{"formula": "HfNi2Si2", "sg": "I4/mmm, tetragonal", "case": "tantalum incorporated on the hafnium sublattice, 1 in 9", "xc": "DFT (r2SCAN)", "a [Å]": 3.710, "c [Å]": 9.638, "average distance from the dopant site to its 16 nearest neighbors [Å]": 2.940, "ΔV_atom/V_atom [%]": -0.629}
{"formula": "AuAsO3", "sg": "C2/m, monoclinic", "case": "neutral gold-on-arsenic antisite defect, 30-atom cell, from the pure elements", "xc": "DFT (r2SCAN)", "E_f [eV]": 4.84}
{"formula": "R-phase bismuth iron oxide", "case": "tellurium incorporated on the iron sublattice, 1 in 8", "xc": "DFT (PBEsol)", "remark": "doubtful: the moment doesn't fit the electron count, so bands are partly filled on this k-mesh", "total spin magnetic moment of the cell [μ_B]": 4.312, "largest atomic spin magnetic moment [μ_B]": 3.550}
{"formula": "Y2Ni4AlSi3", "sg": "P-4m2, tetragonal", "case": "neutral aluminum-on-silicon antisite defect (4-fold site), 30-atom cell", "xc": "DFT (r2SCAN)", "mean outward displacement of first-shell atoms from the defect site [Å]": 0.070, "maximum change in position of a host atom [Å]": 0.070}
{"formula": "V2Rh3", "sg": "Immm", "case": "(010) surface, 7.1 Å film", "xc": "hybrid DFT (HSE06)", "work function Φ [eV]": 4.47}
{"formula": "MnPd4Al5", "sg": "P4/mmm, tetragonal", "case": "(1 1 0) surface, 8.5 Å film", "xc": "hybrid DFT (HSE06)", "remark": "doubtful", "work function Φ [eV]": 4.78}
{"formula": "NbSi", "sg": "P213", "case": "(001) surface, 5.0 Å film", "xc": "HSE12s+SOC", "N(E) within ~0.2 eV of EF [states/eV per atom]": 0.533}
{"formula": "Co2Sb3", "sg": "R-3c, rhombohedral", "case": "(10-11) surface, 5.2 Å film", "xc": "hybrid DFT (HSE06)", "N(E) within ~0.2 eV of EF [states/eV per atom]": 0.534}
{"formula": "In3Bi3Se8", "sg": "R-3m, rhombohedral", "xc": "DFT (r2SCAN)", "volume [Å^3/atom]": 30.5}
{"formula": "CdPSe2S", "case": "antimony incorporated on the selenium sublattice in a sheet, 1 in 12", "xc": "N12", "remark": "doubtful", "work function Φ [eV]": 5.14}
{"formula": "V2Se3", "sg": "P-1, triclinic", "case": "(0 1 0) surface, 13.2 Å film", "xc": "HSEsol", "remark": "not the ground state; doubtful: this k-mesh is coarse for a metal", "IP [eV]": 5.55}
{"formula": "Mg2ZnN2", "sg": "C2/m", "xc": "MACE-MPA-0 (machine-learned potential)", "remark": "doubtful: it relaxed to a cell whose proportions differ from the given one's by over 8%; without LO-TO splitting", "highest phonon wavenumber at q = 0 (without LO–TO splitting) [cm⁻¹]": 574}
{"formula": "CaScSe2", "sg": "P4/mmm, tetragonal", "case": "sodium incorporated on the calcium sublattice, 1 in 8", "xc": "DFT (r2SCAN)", "a [Å]": 4.009, "c [Å]": 5.667, "average distance from the dopant site to its 6 nearest neighbors [Å]": 2.821, "ΔV_atom/V_atom [%]": -0.388}
{"formula": "Ta2Ni5", "sg": "C2/c, monoclinic", "case": "neutral missing nickel atom (11-fold site), 28-atom cell, Ni-rich", "xc": "r²SCAN+rVV10", "E_f [eV]": 1.82}
{"formula": "GeSe2 (germanium(IV) selenide)", "sg": "I-42d, tetragonal", "case": "molybdenum incorporated on the germanium sublattice, 1 in 10", "xc": "DFT (PBEsol)", "substitutional energy [eV]": 0.85}
{"formula": "Rb3Te2Se", "sg": "P3, trigonal", "xc": "vdW-DF2", "CBM effective mass [m₀]": 0.29}